First-principles data

rhenium ad-atom on a single freestanding sheet of 2H-phase WS2 by HSE (remark: the same atoms are lower as another defect; such sites, shapes and spins missed their lab check) => Δz of Re above the outermost atomic plane (q = 0) 1.26 Å, q_Bader(Re), charge state 0 0.55 e, total magnetic moment (spin only) in charge state -1 2 μB, distance from Re to the nearest S atom, charge state q = -1 2.21 Å, Δz of Re above the outermost atomic plane (q = -1) 1.12 Å, q_Bader(Re), charge state -1 0.48 e